First-principles data

compound  space group  method  result  experiment
C₂₂H₁₀Cl₄N₂  P-1  r2SCAN+rVV10 shifted to the HSE06 gap  calculated E_onset − Eg 0.02 eV; E_onset (direct absorption, α = 10/μm) 2.14 eV; photovoltaic efficiency limit of a 0.5 μm film from direct optical transitions 16.2 %  -
As₂Cu₃Sr  C2/m  DFT-r2SCAN  Sr 4d partial density of states at the Fermi level per eV per Sr atom 0.16; Cu 3d partial density of states at the Fermi level per eV per Cu atom 0.14; As 4s partial density of states at the Fermi level per eV per As atom 0.025; As 4p partial density of states at the Fermi level per eV per As atom 0.43  -
MoSe₁₀V₄  R3m  r2SCAN+rVV10 shifted to the HSE06 gap  no(589 nm) 4.14; refractive index for 589 nm light polarised parallel to the c-axis 3.21  -
C₃₂H₃₄N₄O₂  P-1  r2SCAN+rVV10 shifted to the HSE06 gap  calculated E_onset − Eg 0.04 eV; E_onset (direct absorption, α = 10/μm) 2.62 eV; α_dir(589 nm) 0.00 per μm; photovoltaic efficiency limit of a 0.5 μm film from direct optical transitions 9.8 %  -
PrTaO₄ (praseodymium orthotantalate)  P2₁/c  DFT-r2SCAN  bulk modulus B 150 GPa  -
Ge₄Nb₃Ni₄  Immm  DFT-r2SCAN  heat of formation -0.40 eV/atom  -
C₂NS₃Sc₆  C2/m  DFT-r2SCAN  Vzz(C) 0.19 ×10²¹ V/m²; (Vxx − Vyy)/Vzz at the C site 0.00; Vzz(N) 0.15 ×10²¹ V/m²; (Vxx − Vyy)/Vzz at the N site 0.23; magnitude of CQ(N) 0.073 MHz; position of the highest-frequency peak in the nitrogen NQR spectrum 0.059 MHz  -
BiC₂PZr₄  P-6m2  DFT-r2SCAN  reflectance at 450 nm 39 %; reflectance at 550 nm 54 %; reflectance at 633 nm 56 %; reflectance at 650 nm 56 %  -
AlMg₂PaS₆  R3  r2SCAN + SOC  SOC-induced valence-band spin splitting 92 meV; conduction-band spin splitting Δc 9 meV; linear spin-splitting coefficient of the conduction band 0.10 eV Å  -
AgAs₄Sn₅  I4/mmm  DFT-r2SCAN  bare Drude plasma energy 7.07 eV; smallest principal Drude plasma energy ħω_p 4.39 eV; lowest plasmon excitation energy 15.39 eV; −ε′/ε″ (633 nm) 0.53; percentage of solar radiation absorbed by an opaque slab 23 %; light transmittance τv of a 10 nm layer 11 %  -
C₁₂H₁₄N₂O₆P₂Zn  P-1  r2SCAN+rVV10  distance to the convex hull 140 meV per atom; cohesion energy 4.92 eV/atom; volumetric mass density 1.96 g cm⁻³  -
Co₂Ti₂Zn  P4/mbm  DFT-r2SCAN  d(log moment)/d(log volume) 5.49; bulk modulus B 142 GPa  -
Ag₂BaF₈Ir  P2/m  DFT-r2SCAN  heat of formation -2.14 eV/atom  -
CoLaMnO₆Sr  Cm  r2SCAN+U  electron effective mass me* at 2° from c 6.8 m0; conduction-band effective mass along b 6.9 m0; electron effective mass at 2° from the normal to the bc plane 43 m0  -
C₁₀H₁₄N₂O₂S  P-1  r2SCAN+rVV10  electron band mass 3.20 m0  -
AlIrRuY₂  Imm2  DFT-r2SCAN  interband ε2 at 0.5 eV 39; interband ε2 at 0.75 eV 49; interband ε2 at 1 eV 34; interband ε2 at 1.25 eV 24; interband ε2 at 1.5 eV 21; interband ε2 at 2 eV 16  -
BiPtTe  Pmn2₁  r2SCAN+rVV10  calculated Eg^SOC 0.00 eV  BiPtTe (pyrite type): band gap 0 eV (a metal, no gap)
Hf₂SnC (hafnium tin carbide)  R-3m  DFT-r2SCAN  interband ε2 at 3 eV 14; interband ε2 at 5 eV 11  -
C₈H₁₀N₄OS₂  P2₁  r2SCAN+rVV10  elastic stiffness constant C11 16.3 GPa; elastic stiffness constant C12 9.0 GPa; elastic stiffness constant C13 10.4 GPa; elastic stiffness constant C22 19.6 GPa; elastic stiffness constant C23 10.7 GPa; elastic stiffness constant C33 31.2 GPa  -
Cr₄MoSc  F-43m  DFT-r2SCAN  calculated energy band gap 0.00 eV  -
FeLaO₆Te  P-31c  DFT-HSE06  calculated Eg (direct) 3.84 eV; calculated Eg^SOC 3.78 eV  -
GaLa₂Sn₂  C2/m  DFT-r2SCAN  volume-specific absorption cross-section σ_abs/V of a small sphere in H₂O (400–700 nm) 13 μm²/μm³; volume-specific absorption cross-section σ_abs/V of a small sphere in H₂O (700–1350 nm) 4.9 μm²/μm³  -
CdHO  C2/m  r2SCAN+rVV10  in-plane electron mass 0.63 m0; density-of-states mass of conduction electrons 0.47 m0; effective density of states in the conduction band at 300 K 8e+18 cm^-3; spacing of the two lowest CBs 3.31 eV; hole effective mass 0.82 m0; intralayer hole effective mass 0.75 m0  -
C₁₂H₁₂BN₈O₄PbRe  P-1  r2SCAN+rVV10 shifted to the HSE06 gap  static refractive index n(0) 1.82; electronic part of the relative permittivity (εel) 3.31; index of refraction at 589 nm 1.86; long-wavelength birefringence 0.083; Δn(589 nm) 0.088; Abbe no. 29  -
GaLaSi  Pmma  DFT-r2SCAN  elastic stiffness constant C11 145 GPa; elastic stiffness constant C12 40.6 GPa; elastic stiffness constant C13 50.9 GPa; elastic stiffness constant C22 122 GPa; elastic stiffness constant C23 53.2 GPa; elastic stiffness constant C33 180 GPa  -
RbFeMo2O8  P-3  r2SCAN+U  elastic stiffness constant C15 -0.2 GPa  -
Na3CeV2Se6  C2/m  DFT-r2SCAN  Ce 5d partial density of states at the Fermi level per eV per Ce atom 0.059; Ce 4f partial density of states at the Fermi level per eV per Ce atom 0.65; V 3d partial density of states at the Fermi level per eV per V atom 1.96; Se 4p partial density of states at the Fermi level per eV per Se atom 0.081  -
Bi₂CaK₂Mg  P-4m2  r2SCAN+rVV10 shifted to the HSE06 gap  calculated E_onset − Eg 0.07 eV; E_onset (direct absorption, α = 10/μm) 2.29 eV; α_dir(589 nm) 7.6 per μm; photovoltaic efficiency limit of a 0.5 μm film from direct optical transitions 30.2 %  -
Co₂Zn  I4/mmm  DFT-r2SCAN  volume-specific absorption cross-section σ_abs/V of a small sphere in H₂O (400–700 nm) 21 μm²/μm³; volume-specific absorption cross-section σ_abs/V of a small sphere in H₂O (700–1350 nm) 5.1 μm²/μm³  -
ordered LaPd₂Ge₀.₅Si₁.₅  P-4m2  DFT-r2SCAN  interband ε2 at 0.5 eV 60; interband ε2 at 0.75 eV 45; interband ε2 at 1 eV 29; interband ε2 at 1.25 eV 21; interband ε2 at 1.5 eV 16; interband ε2 at 2 eV 11  -
ordered YNi₂Sn₀.₅Ge₁.₅  P-4m2  DFT-r2SCAN  interband ε2 at 3 eV 9.8; interband ε2 at 5 eV 8.8  -
RbHSeO₄ (rubidium hydrogen selenate)  P2₁2₁2₁  DFT-HSE06  calculated energy band gap 6.01 eV  -